Calculations on an isolated pair of neutral Fe and Ni atoms (lowest electronic state found, spin-unrestricted) with scalar-relativistic r2SCAN yield a difference between the numbers of majority- and minority-spin electrons at 0.25 Å of 2, a difference between the numbers of majority- and minority-spin electrons at 0.35 Å of 2, a difference between the numbers of majority- and minority-spin electrons at 0.4 Å of 2, a difference between the numbers of majority- and minority-spin electrons at 0.45 Å of 2, a difference between the numbers of majority- and minority-spin electrons at 0.6 Å of 4 and a difference between the numbers of majority- and minority-spin electrons at 0.7 Å of 2.
Calculations on a free pair of neutral lithium and calcium atoms (lowest electronic state found, unrestricted calculation) with scalar-relativistic r2SCAN yield a difference between the numbers of majority- and minority-spin electrons at 0.3 Å of 3, a difference between the numbers of majority- and minority-spin electrons at 0.35 Å of 3, a difference between the numbers of majority- and minority-spin electrons at 0.4 Å of 3, a difference between the numbers of majority- and minority-spin electrons at 0.45 Å of 3, a difference between the numbers of majority- and minority-spin electrons at 0.5 Å of 3 and a difference between the numbers of majority- and minority-spin electrons at 0.6 Å of 3.
Calculations on a free pair of neutral boron and xenon atoms (lowest electronic state found, unrestricted calculation) with scalar-relativistic PBE0 (remark: unlike r2SCAN's) yield a difference between the numbers of majority- and minority-spin electrons at 1.6 Å of 1.
With scalar-relativistic Hartree-Fock, we obtain for a free pair of neutral cadmium and tungsten atoms (lowest electronic state found, unrestricted calculation) (remark: unlike r2SCAN's) a difference between the numbers of majority- and minority-spin electrons at 0.8 Å of 4, a difference between the numbers of majority- and minority-spin electrons at 0.9 Å of 4, a difference between the numbers of majority- and minority-spin electrons at 1 Å of 4, a difference between the numbers of majority- and minority-spin electrons at 1.4 Å of 6, a difference between the numbers of majority- and minority-spin electrons at 1.5 Å of 6 and a difference between the numbers of majority- and minority-spin electrons at 1.6 Å of 6.